Calculated properties

Formula; Symmetry; Case; Method; Remark; Result
LiAl; Fd-3m; randomly placed Li atoms on Al sites, 6.2 per 100 lattice sites, or 12% of the Al sites; PBEsol; -; "root-mean-square displacement of the atoms from their lattice sites 0.04 Å; largest principal strain against the perfect crystal at equal volume (in any cell, uncertain by up to 2 points) 0.3 %"
intermetallic Al2Ti; Cmmm; titanium atoms randomly occupying aluminum lattice sites, 6.2 defects per 100 lattice sites, i.e. 9% of the Al sublattice; PBEsol; -; "root-mean-square displacement of the atoms from their lattice sites 0.04 Å; largest principal strain against the perfect crystal at equal volume (in any cell, uncertain by up to 2 points) 0.8 %"
TiN; Fm-3m; randomly placed Cl atoms on N sites, 5.8 per 100 lattice sites, or 12% of the N sites; PBEsol; -; "root-mean-square displacement of the atoms from their lattice sites 0.17 Å; largest principal strain against the perfect crystal at equal volume (in any cell, uncertain by up to 2 points) 0.7 %"
NiSi2 (nickel disilicide); Fm-3m; phosphorus atoms randomly occupying silicon lattice sites, 5.8 defects per 100 lattice sites, i.e. 9% of the Si sublattice; PBEsol; -; "root-mean-square displacement of the atoms from their lattice sites 0.03 Å; largest principal strain against the perfect crystal at equal volume (in any cell, uncertain by up to 2 points) 0.4 %"
RhSi (rhodium silicide); Pnma; silicon atoms randomly occupying rhodium lattice sites, 6.0 defects per 100 lattice sites, i.e. 12% of the Rh sublattice; PBEsol; a cell changed shape, which a film might not allow; "root-mean-square displacement of the atoms from their lattice sites 0.17 Å; largest principal strain against the perfect crystal at equal volume (in any cell, uncertain by up to 2 points) 9.3 %"
Al3Zr; I4/mmm; randomly placed Zr vacancies, D023 structure, 5.8 per 100 lattice sites, or 23% of the Zr sites; PBEsol; -; "root-mean-square displacement of the atoms from their lattice sites 0.09 Å; largest principal strain against the perfect crystal at equal volume (in any cell, uncertain by up to 2 points) 0.8 %"
NbSi2 (niobium disilicide); P6_222; antisite mixing between the sublattices, long-range order parameter S = 0.76, with 1 fully ordered and 0 fully disordered; PBEsol; -; "root-mean-square displacement of the atoms from their lattice sites 0.27 Å; largest principal strain against the perfect crystal at equal volume (in any cell, uncertain by up to 2 points) 0.9 %"
TiSi2 (titanium disilicide); Cmcm; random distribution of interstitial oxygen, 12.1 defects per 100 lattice sites; PBEsol; a cell changed shape, which a film might not allow; "root-mean-square displacement of the atoms from their lattice sites 0.32 Å; largest principal strain against the perfect crystal at equal volume (in any cell, uncertain by up to 2 points) 6.8 %; mean number of Si neighbors of an interstitial 1.2; mean number of Ti neighbors of an interstitial 3"